1. PtInGe (space group F-43m): r2SCAN, from the optical spectrum Drude plasma frequency 6.53 eV
2. InYS<sub>3</sub> (space group P2<sub>1</sub>/m, no. 11): r2SCAN+rVV10 ρ 3.65 g/cc, energy relative to competing phases 80 meV atom⁻¹, cohesive energy (E<sub>coh</sub>) 4.76 eV atom⁻¹